Computed values

| Compound | Symmetry | System | Method | Remark | Result |
|---|---|---|---|---|---|
| Ga7P2As2Sb3 | Cm, monoclinic | neutral antimony-on-phosphorus antisite (site 2 of 2), calculated in a cell of 28 atoms | LDA | - | calculated energy gap between occupied and unoccupied states 0.000 eV |
| LiTaCoAl intermetallic | F-43m, cubic | neutral tantalum-on-lithium antisite, calculated in a cell of 32 atoms | DD-RSH-CAM | doubtful: the moment doesn't fit the electron count, so bands are partly filled on this k-mesh | calculated energy gap between occupied and unoccupied states 0.000 eV; net μ_spin per cell 7.498 μ_B; largest local magnetic moment (spin contribution) 2.007 μ_B |
| calcium tin oxide (Ca9Sn3O2) | P-3m1, trigonal | - | PBEsol+D3(BJ) | - | calculated energy gap between occupied and unoccupied states 0.066 eV |
| aluminum vanadium oxide (Al2V2O7) | C2/c, monoclinic | neutral oxygen vacancy (site 3 of 4), calculated in a cell of 44 atoms | PBEsol | - | calculated energy gap between occupied and unoccupied states 0.000 eV |